Q: What does DFT (LDA) give for a substitutional Ti impurity at the Zr site in ordered Hf₀.₅Zr₀.₅B₂ (P6/mmm, #191) (1 in 4)?
A: The substitution energy is 0.21 eV.